Simulation summary

Within HSE06+D3, LuAlTeS2 (R-3m) is found to have a computed smallest valence-to-conduction band separation at the same k-point of 2.66 eV and a crystal density of 5.13 g/cc.
A (010) slab of La₂Te₃O₁₂ (C2/c) was studied in r²SCAN, where its γ_surf equals 0.56 J m⁻².